Calculated properties

In the lab, MnAs (P63/mmc) shows an ordered moment of 2.7 μB (powder, for Mn, 293 K, form factor extrapolated to H = 0, neutron diffraction). Within DFT (r2SCAN), MnAs (P6_3/mmc, No. 194) is found to have a density of states within about 0.2 eV of the Fermi level of 0.460 states/eV per atom, a mean Fermi velocity of 4.826 10⁵ m/s, a spin polarisation near the Fermi level of 2.13 % and a largest spin moment on one atom of 3.260 μB. ScAg2 (I4/mmm, No. 139) was studied in revTPSS, where its density of states within about 0.2 eV of the Fermi level equals 0.394 states/eV per atom and its mean Fermi velocity equals 5.257 10⁵ m/s.